First-principles data

| crystal | space group | case | theory | remark | result | observed |
|---|---|---|---|---|---|---|
| Hf$_3$ZrO$_8$ | I-42m | neutral O vacancy (V$_{O}$) (site 1 of 2), 24-atom cell, μ$_i$ = μ$_i$(pure element) | MACE-MPA-0 (machine-learned potential) | - | formation energy E$_f$ 5.77 eV | - |
| WSiC$_2$(010) | Pmn2$_1$ | 13.3 Å thin film | PBEsol | - | workfunction 4.48 eV | - |
| Mg2SnPbO4 | I4mm | - | PBE+D3(BJ) | - | formation enthalpy -1.75 eV/atom | - |
| Li2GaInO4 | C2221 | - | AM05 | - | hole effective mass (harmonic mean over directions) 1.399 m₀ | - |
| 1T-tantalum disulphide | - | freestanding sheet, thickness of 4 layers | PBE+D3(BJ) | - | energy of cleavage 0.62 J/m² | - |
| CaAl$_2$Si$_2$(11-20) | P-3m1 | 4.2 Å thin film | RPBE | - | VBM depth below vacuum 4.34 eV | - |
| GaAl$_5$AsP$_5$ | Cm | - | PBE | - | average distance from As to its 6 nearest neighbors 2.628 Å; average distance from P to its 6 nearest neighbors 2.550 Å | - |
| HfVSe4 | P2/m | - | PBEsol | - | density of states within about 0.2 eV of the Fermi energy 0.451 states/eV per atom; spin polarisation near the Fermi level 69.80 %; maximum spin magnetic moment on a single atom 1.491 Bohr magnetons | - |
| GaAlAsSb | Pmm2 | Pb-on-Ga substitution (Pb$_{Ga}$), 1-in-8 replacement | MACE-MPA-0 (machine-learned potential) | - | substitution energy 1.04 eV | - |
| Ni3Cl5Br | Cm | - | vdW-DF2 | doubtful | conduction-band effective mass 1.21 m₀ | - |
| LiMg$_2$Ga | Fm-3m | neutral N interstitial (N$_{i}$), 32-atom cell, μ$_i$ = μ$_i$(pure element) | r2SCAN+rVV10 | doubtful: it includes the strain energy of another functional's geometry | formation energy E$_f$ -0.95 eV | - |
| hcp lanthanum metal | - | - | r2SCAN | - | density of states within about 0.4 eV of the Fermi energy 1.768 states/eV per atom; highest phonon frequency at q = 0 for the cell used in the calculation 72.46 cm⁻¹ | - |
| MgCd$_2$Te$_3$(11-20) | P3m1 | 9.3 Å thin film | HSE06 | - | calculated band-gap energy 2.46 eV | - |
| KTlAg$_6$Se$_4$ | Cm | - | PBE | doubtful | hole effective mass (harmonic mean over directions) 0.421 m₀ | - |
| sphalerite zinc monoselenide(110) | - | 13.9 Å thin film | PBE | doubtful: it includes the strain energy of another functional's geometry | γ$_{surf}$ 0.38 J/m² | surface energy 0.6 J/m² ((110) face, fracture energy, fracture experiments) |
| Ag$_2$NiSn | P4/nmm | - | SevenNet-l3i5 (machine-learned potential) | doubtful: it relaxed to a cell whose proportions differ from the given one's by over 8% | formation enthalpy -0.07 eV/atom | - |